Simulation summary

crystal & symmetry & method & formation enthalpy [eV atom⁻¹] \\
\hline
CaLa5S6 & C2/m & r2SCAN+rVV10 & -2.4 \\
defect stannite CdIn$_{2}$Te$_{4}$ & - & r2SCAN+rVV10 & -0.5 \\
BaLaAg2 & P4/mmm & r²SCAN & -0.2 \\
YAuS$_{2}$ & C2/c & r2SCAN+rVV10 & -1.5 \\
EuAmV2O8 & I-4m2 & r²SCAN & -3.0 \\
YFe$_{4}$Si & Cmmm & r²SCAN & -0.2 \\
Ti$_{4}$CoNiP$_{2}$ & Pm & r²SCAN & -0.9 \\
Ra$_{2}$YbMoO$_{6}$ & R-3m & r2SCAN+U & -2.9 \\